Computed values

Q: What does SevenNet-0 (machine-learned potential) give for Ag substituting for Rh in La5Rh2Au (Fmmm) (1 in 8) (remark: doubtful: it relaxed to a cell whose proportions differ from the given one's by over 8%)?
A: The substitutional energy is 1.3 eV.

Q: What does PBEsol give for a cadmium atom occupying an indium lattice site in ordered In0.25Al0.75P (R3m) (1/4 substitution)?
A: The substitutional energy is 0.9 eV.

Task: estimate the LDA result for a scandium atom occupying a titanium lattice site in Ag2CuTiS4 (I-42m) (1/4 substitution).
Answer: DOS within ~0.4 eV of EF 0.614 states/eV per atom

Q: What does PBEsol+DMFT give for the (1 1 0) L21 TaCo2Ga surface (slab thickness = 4.2 Å)?
A: The largest long-lived d-shell local moment in the paramagnetic state is 0.170 μB, the largest instantaneous d-shell magnetic moment is 1.448 μB and the QP mass enhancement is 1.247.

Q: What does r²SCAN give for a rhodium atom occupying a cobalt lattice site in LaCoC2 (P41) (12.5% Rh-doped)?
A: The unit-cell edge length a is 3.878 Å, the c-axis lattice parameter is 14.57 Å, the average distance from the dopant site to its 4 nearest neighbors is 2.138 Å and the ΔV_atom/V_atom is 1.513 %.

Q: What does r2SCAN+D4 give for the (0 1 0) BeZnS2 surface (Cm) (slab thickness = 9.0 Å)?
A: The valence band maximum below the vacuum level is 6.5 eV.

Task: estimate the r2SCAN50 result for ordered MgS0.5Te0.5 (R3m).
Answer: theoretical largest energy gap near the Fermi level 4.558 eV and theoretical E_gap (HOMO-LUMO) 4.558 eV

Q: What does LDA give for a neutral tellurium vacancy (next to 2 Hf and 1 Zr) in ordered Hf0.5Zr0.5Se1.5Te0.5 (Pm) (supercell size: 24 atoms) (remark: doubtful: the moment doesn't fit the electron count, so bands are partly filled on this k-mesh)?
A: The net spin magnetic moment per cell is 0.559 μB and the largest atomic spin magnetic moment is 0.082 μB.